- Ti2V3Fe (space group R-3m): DFT-LDA (remark: doubtful: it includes the strain energy of another functional's geometry) formation enthalpy -0.18 eV per atom
- In7As2Sb5 (space group C2/m), Sn substituting for As, 1 in 6: HSE06 hybrid DFT average DOS within approximately ±0.4 eV of the Fermi level 0.463 states/eV per atom
- CsRb4F5 (space group C2/m), (010) surface, 6.0 Å film: DFT-LDA EA 0.77 eV
- Fe4Pt3Pd2 intermetallic (space group C2/m), (001) surface, 7.7 Å film: r²SCAN+rVV10 average DOS within approximately ±0.2 eV of the Fermi level 0.603 states/eV per atom, near-EF spin polarization -60.48 %, maximum site-projected spin moment 3.474 μ_B
- Ir4Rh4Ni intermetallic (space group I4/mmm): PET-OMat-S (machine-learned potential) formation enthalpy -0.01 eV per atom
- MgLu2Ge2 (magnesium lutetium germanide) (space group P4/mbm): DFT-LDA (remark: doubtful: it includes the strain energy of another functional's geometry) formation enthalpy -0.76 eV per atom
- ScAuZnIn intermetallic (space group F-43m), (110) surface, 11.7 Å film: GGA-PBEsol average DOS within approximately ±0.2 eV of the Fermi level 0.436 states/eV per atom
- Hf3CoGa3 intermetallic (space group C2/m), (001) surface, 12.4 Å film: r2SCAN meta-GGA surface energy per unit area 2.11 J/m^2
- MnFe6Co (space group I4/mmm), Zn substituting for Fe (next to 8 Fe), 1 in 24: GGA-PBEsol cell parameter a 5.581 Å, lattice parameter c 5.610 Å, average of the 8 shortest interatomic distances from the doping site 2.462 Å, relative change in volume per atom 0.554 %
- TaNb2WTe8 (tantalum niobium tungsten telluride) (space group Imm2): r2SCAN meta-GGA computed band gap 0.00 eV
- GdNi4In intermetallic (space group F-43m): r²SCAN-L average DOS within approximately ±0.4 eV of the Fermi level 0.754 states/eV per atom, near-EF spin polarization 0.26 %, maximum site-projected spin moment 6.734 μ_B
- WMo2VTe8 (space group P-6m2), neutral Mo interstitial, 36-atom cell: HSE06 hybrid DFT computed gap between the highest occupied and lowest unoccupied levels 0.000 eV
- Ta7Mo intermetallic (space group I4/mmm): EAM (force field) mean atomic volume 17.6 Å3/atom
- NaCuAgPS4 (space group I-4): BEEF-vdW orientationally averaged effective hole mass (harmonic average) 0.962 mₑ, Voigt–Reuss–Hill shear modulus 13.34 GPa, E_Hill 36.43 GPa, maximum zone-centre vibrational frequency of the computational cell 484.9 cm-1, polycrystalline Poisson's ratio ν (Hill average) 0.366, longitudinal sound velocity vl (polycrystalline) 4.282 km s⁻¹
- Cs4Cu2SbBi (space group Amm2): B1WC computed width of the largest electronic gap close to EF 1.676 eV, computed gap between the highest occupied and lowest unoccupied levels 1.676 eV
- HfVGe (hafnium vanadium germanide) (space group P4/nmm), (001) surface, 21.6 Å film: HSE06 hybrid DFT computed band gap 0.00 eV
- NaH3N2C2O3 (space group P2_1/m), phosphorus replacing oxygen (site 1 of 3), 1 in 12: r²SCAN+D4 net spin magnetization integrated over the cell 1 μ_B, maximum site-projected spin moment 0.249 μ_B
- In8Se7S (space group P3m1), neutral fluorine in an interstitial position, 48-atom cell: DFT-LDA (remark: doubtful) net spin magnetization integrated over the cell 0.000 μ_B, maximum site-projected spin moment 0.000 μ_B
- Cu2Ru3O8 (space group C2/m), (100) surface, 4.7 Å film: GGA-PBEsol magnetization M 0.07 μB per atom
- CaCr2HfO6 (calcium chromium hafnium oxide) (space group R3), neutral chromium vacancy (site 2 of 2), 40-atom cell, from the pure elements: HSE06 hybrid DFT (remark: doubtful: it includes the strain energy of another functional's geometry) defect formation enthalpy ΔHf 7.10 eV
- In3Al2P3Sb2 (space group Cm), (010) surface, 4.2 Å film: GGA-PBEsol ionization potential (IP) 5.32 eV
- FeIr2Rh intermetallic (space group Pmm2): HSE06 hybrid DFT (remark: not the ground state) average DOS within approximately ±0.2 eV of the Fermi level 0.574 states/eV per atom, near-EF spin polarization 8.74 %, maximum site-projected spin moment 3.528 μ_B
- CaGa2Sn intermetallic (space group Pnma): r2SCAN meta-GGA cell parameter a 7.271 Å, unit-cell parameter b 4.595 Å, lattice parameter c 11.31 Å, volumetric mass density 5.244 g/cm3, avg. NN distance rNN 2.704 Å, separation of the closest pair of atoms 2.461 Å
- NiAgSe3 (nickel silver selenide) (space group C2/m): PBEsol+DMFT long-time d-shell moment in the paramagnet (maximum over sites) 0.128 μ_B, max. d-shell μ_inst 1.073 μ_B, mass enhancement m*/m 1.222